Simulation summary

At the r2SCAN level, C24H20CdN10O6 in P-1, no. 2 shows a r²SCAN bandgap excluding SOC of 2.17 eV.

At the r2SCAN level, Ca7Sb3N2 in Cmmm shows a density of states at the Fermi energy of 0.35 per eV per atom.

According to r2SCAN+U, Gd5Mo2O12 in P1, no. 1 has an elastic constant C44 of 71.4 GPa, an elastic constant C55 of 56.6 GPa, an elastic constant C66 of 59.3 GPa, an elastic constant C14 of -11.1 GPa, an elastic constant C15 of 1.9 GPa and an elastic constant C16 of -1.6 GPa.

According to r2SCAN, ZrCoP in P21/m, no. 11 has a mean Bader basin volume V_Bader of Zr of 12.7 Å^3, a mean Bader basin volume V_Bader of Co of 12.0 Å^3 and a mean Bader basin volume V_Bader of P of 16.8 Å^3.

At the r2SCAN+rVV10 level, C17H16Br2N2O2Zn in P-1 shows an energy above hull (E_hull) of 250 meV/atom, a cohesive energy of 4.85 eV per atom and a theoretical density of 2.08 g/cm³.

According to r2SCAN, Li3CoH6 in C2/m has an avg. Bader charge (Li) of 0.89 e, an avg. Bader charge (Co) of 0.40 e and an avg. Bader charge (H) of -0.51 e.

According to r2SCAN, NiCu2Zn in P4/mmm, no. 123 has a magnitude of e²qQ/h at the Cu site of 15.1 MHz, a highest pure quadrupole resonance frequency of copper of 8.45 MHz, an EFG tensor eigenvalue Vzz for Zn of 1.93 ×10²¹ V/m², an EFG asymmetry (Zn) of 0.00, a magnitude of e²qQ/h at the Zn site of 5.70 MHz and a highest pure quadrupole resonance frequency of zinc of 1.71 MHz.

According to r2SCAN, Ni3Rh3Ga2 in Pmmm, no. 47 has an atomic volume of 12.6 Å3/atom.

According to r2SCAN, Hf4IrGa3 in Pmm2, no. 25 has an avg. Bader charge (Hf) of 1.50 e, an avg. Bader charge (Ir) of -2.19 e and an avg. Bader charge (Ga) of -1.26 e.

According to HSE06, BaCrSe2F in P21/m, no. 11 has a calculated energy band gap of 1.64 eV.

According to r2SCAN+rVV10, SrGa2NpBr8 in P2/m, no. 10 has a conduction-band effective mass along the [101] axis of 9.0 mₑ and an electron effective mass at 3° from [10−1] of 43 mₑ.

According to r2SCAN + spin-orbit coupling, La5AgSe8 in I-4, no. 82 has a spin-orbit-induced spin splitting in the valence band of 5 meV, a k-linear spin-splitting coefficient of the valence band of 0.06 eV Å and a conduction-band spin splitting Δc of 0.00 meV.

At the r2SCAN level, ScRh5 in Cmmm, no. 65 shows a (ρλ)_max (worst transport axis) of 12.7 ×10⁻¹⁶ Ω m².

According to r2SCAN+rVV10, C13H10N2O8 in P-1, no. 2 has an effective hole mass at 12 degrees from the direction perpendicular to the a–c plane of 12 mₑ and a hole effective mass along a direction 10° from [101] of 27 mₑ.

At the r2SCAN level, Zr3SnN2 in P63/mmc, no. 194 shows an unscreened intraband plasma energy of 3.61 eV, a minimum principal-axis bare plasma energy ħω_p,min of 3.26 eV, a lowest-energy plasmon of 14.84 eV, a quasi-static Q_LSPR (−ε1/ε2) at 633 nm of 0.23, a solar energy absorption of an opaque layer of 39 % and a visible light transmittance of a 10 nm film of 18 %.

According to r2SCAN, Y2Pd4Zn5 in Fmmm, no. 69 has a (ρλ)_max (worst transport axis) of 24.2 ×10⁻¹⁶ Ω m².